compound & space group & system & method & result \\
\hline
LaPdSb$_{2}$ (lanthanum palladium antimonide) & P4/nmm, no. 129 & (001) surface plane, outermost layer half a plane of Sb, subsurface La & r2SCAN+rVV10 & tensile surface stress averaged over directions 0.2 N/m \\
Pd$_{5}$B$_{2}$ (palladium boride) & C2/c, no. 15 & (110) surface plane, outermost layer half a plane of Pd, subsurface PdB & DFT-r2SCAN & surface energy 1.71 J/m² \\